[r²SCAN+U] stibivanite (VSb2O5) (C2/c): E_f = -1.87 eV/atom
[DFT (r2SCAN)] alpha-CaZn2(PO4)2: E_f = -2.49 eV/atom
[DFT (r2SCAN)] trigonal K3V5O14 (P31m): E_f = -2.54 eV/atom
[DFT (r2SCAN)] cubic Ba2GaNbO6 (Fm-3m): E_f = -2.94 eV/atom
[r²SCAN+rVV10] tetragonal Ba4SbAsO (I4mm): E_f = -1.81 eV/atom
[DFT (r2SCAN)] tetragonal Pr2Ti2O5S2 (I4/mmm): E_f = -3.14 eV/atom
[r²SCAN+rVV10] rhombohedral Sb2TeSe2 (R-3m): E_f = -0.19 eV/atom
[DFT (r2SCAN)] triclinic Li4WO5 (P-1): E_f = -2.39 eV/atom
[DFT (r2SCAN)] InAsF6 (R-3): E_f = -2.26 eV/atom
[DFT (r2SCAN)] cubic CuGa5O8 (F-43m): E_f = -1.84 eV/atom
[r²SCAN+U] triclinic V2OF5 (P1): E_f = -3.04 eV/atom
[DFT (r2SCAN)] trigonal AgSbTeO6 (P-31c): E_f = -1.08 eV/atom
[r²SCAN+U] MnZr(AsO4)2 (I-4m2): E_f = -2.19 eV/atom
[r²SCAN+rVV10] monoclinic Zn2Sn2SbP3 (C2): E_f = -0.19 eV/atom
[r²SCAN+U] monoclinic SnMoF6 (C2/m): E_f = -2.56 eV/atom
[DFT (r2SCAN)] rhombohedral Rb2PbCr2O8 (R-3m): E_f = -1.98 eV/atom
[r²SCAN+U] monoclinic Sr4V4O11 (Pm): E_f = -2.87 eV/atom
[r²SCAN+rVV10] Sb3TeS6 (P21/m): E_f = -0.14 eV/atom
[DFT (r2SCAN)] rhombohedral Ca2SeS (R-3m): E_f = -2.38 eV/atom
[r²SCAN+U] SrCo3(P2O7)2 (P21/c): E_f = -2.40 eV/atom
[r²SCAN+U] rhombohedral BiNiO3 (R3): E_f = -1.18 eV/atom
[DFT (r2SCAN)] hexagonal CePt3Al2 (P6/mmm): E_f = -1.16 eV/atom
[DFT (r2SCAN)] orthorhombic Y3AlS6 (Cmc2_1): E_f = -2.13 eV/atom
[r²SCAN+rVV10] RbGeTaS5 (P-1): E_f = -1.01 eV/atom
[DFT (r2SCAN)] cubic CoSe2: E_f = -0.33 eV/atom [experiment: formation enthalpy -0.32 eV/atom (298.15 K, from cell measurements at 343 to 431 K, electrochemical cell)]
[r²SCAN+rVV10] BaTe2 (I4/mcm): E_f = -1.43 eV/atom
[r²SCAN+rVV10] rhombohedral Sn2(SO4)3 (R-3): E_f = -1.50 eV/atom
[DFT (r2SCAN)] monoclinic Ca5CuO6 (C2/m): E_f = -2.73 eV/atom
[DFT (r2SCAN)] orthorhombic SrLa2O4 (Pnma): E_f = -3.44 eV/atom
[DFT (r2SCAN)] orthorhombic HfZrGa (Fmmm): E_f = -0.50 eV/atom
[DFT (r2SCAN)] RbNdO2 (R-3m): E_f = -2.79 eV/atom
[DFT (r2SCAN)] orthorhombic Bi2ZrO5 (Pnma): E_f = -2.15 eV/atom